Fm-3m Al(100)/Fm-3m ThSe(100) / r2SCAN+rVV10 / work of interfacial separation 1.30 J/m² / shortest interatomic distance across the interface 2.84 Å / ΔΦ (Al relative to ThSe) 1.69 eV
Fm-3m KCl(100)/Pa-3 RuTe₂(100) / r2SCAN+rVV10 / work of interfacial separation 0.248 J/m² / shortest interatomic distance across the interface 3.50 Å / interface dipole Δ -0.467 eV
P4₂/mnm MoO₂(100)/C2/m MgV₂O₆(001) / r2SCAN+rVV10 (remark: this method failed a lab check: work of separation) / work of interfacial separation 0.219 J/m²
Cm ScAl3N4(010) [wurtzite (11-20)] on R-3c Cr2O3(01-12) / r2SCAN+rVV10 / work of interfacial separation 3.42 J/m² / shortest interatomic distance across the interface 1.84 Å / interface dipole Δ -0.743 eV
F-43m HfPdSn(110) on F-43m ZnTe(110) / r2SCAN+rVV10 / work of interfacial separation 1.90 J/m² / shortest interatomic distance across the interface 2.61 Å / interface dipole Δ 0.475 eV
Ima2 Sr₂In₂O₅(100)/P4/nmm LaCuOSe(100) / r2SCAN+rVV10 / work of interfacial separation 1.24 J/m² / shortest interatomic distance across the interface 2.03 Å / interface dipole Δ 0.533 eV
Im-3m Cr(100) on Im-3m V(100) / r2SCAN+rVV10 / work of interfacial separation 5.46 J/m² / shortest interatomic distance across the interface 2.57 Å / ΔΦ (Cr relative to V) -0.0233 eV
Pnma GeSe(100) on I-42m Cu2CdGeTe4(110) / r2SCAN+rVV10 / work of interfacial separation 0.383 J/m² / shortest interatomic distance across the interface 2.37 Å / interface dipole Δ -0.436 eV
P6₃/mmc MoSe₂(0001)/Fm-3m PbSe(111) / r2SCAN+rVV10 / work of interfacial separation 0.272 J/m² / shortest interatomic distance across the interface 3.31 Å / interface dipole Δ 0.172 eV
R-3c Ni₃C(01-12)/Pm-3n V₃Sb(110) / r2SCAN+rVV10 / work of interfacial separation 5.50 J/m² / shortest interatomic distance across the interface 2.14 Å / ΔΦ (Ni₃C relative to V₃Sb) 0.789 eV
F-43m BP(110)/C2/c LuNbO₄(110) / r2SCAN+rVV10 / work of interfacial separation 1.15 J/m² / shortest interatomic distance across the interface 1.48 Å / interface dipole Δ 2.13 eV
Immm Na₂PtO₂(011)/P6₃/mmc MoTe₂(0001) / r2SCAN+rVV10 / work of interfacial separation 0.430 J/m² / shortest interatomic distance across the interface 3.24 Å / interface dipole Δ -1.89 eV
P-4m2 Si3Ge(112) [diamond structure (110)] on R-3m KLaO2(10-14) / r2SCAN+rVV10 / work of interfacial separation 0.905 J/m² / shortest interatomic distance across the interface 1.66 Å / interface dipole Δ 3.04 eV
Fm-3m Al(110)/C2/m GaTe(20-1) / r2SCAN+rVV10 (remark: this method failed a lab check: work of separation) / work of interfacial separation 0.302 J/m²
Fm-3m CoSi₂(111)/Fm-3m Co₂MnSi(111) / r2SCAN+rVV10 / work of interfacial separation 6.08 J/m² / shortest interatomic distance across the interface 2.31 Å / ΔΦ (CoSi₂ relative to Co₂MnSi) 1.18 eV
P6₃/mmc BN(0001)/C2/c CaGa₄O₇(20-1) / r2SCAN+rVV10 / work of interfacial separation 0.293 J/m² / shortest interatomic distance across the interface 2.38 Å / interface dipole Δ -0.992 eV